Computed values

unsupported (100) nanosheet comprising 8 cationic layers of t-Hf0.5Zr0.5O2 (P42/nmc), indices based on a 3.6 × 3.6 × 5.2 Å unit cell, layered Hf/Zr ordering, 3 adsorbed HF per face, 37 Å² surface cell / r2SCAN+rVV10 (remark: not checked against measurements; it may have no barrier to the lower form; sensitive to the arrangement of H; only metastable) / average Bader charge on the cations of cation plane 7, counting from the surface of higher vacuum energy: 2.68 e / average Bader charge on the cations of cation plane 8, counting from the surface of higher vacuum energy: 2.70 e